DFT results

r2SCAN run on tetragonal HfNi2Pd (P4/mmm, No. 123) finished: nearest neighbours (Hf–Ni) = 2.67 Å, nearest neighbours (Ni–Pd) = 2.67 Å
r2SCAN run on Na2BeH4 (Pnma) finished: nearest neighbours (Be–H) = 1.42 Å, nearest neighbours (Na–H) = 2.29 Å
r²SCAN+rVV10 run on cubic K3SbS4 (I-43m, No. 217) finished: mean Bader basin volume (K) = 21.3 Å³, mean Bader basin volume (Sb) = 18.7 Å³, mean Bader basin volume (S) = 35.4 Å³
r2SCAN run on rhombohedral Rb6CuF12 (R-3, No. 148) finished: formation energy = -2.25 eV per atom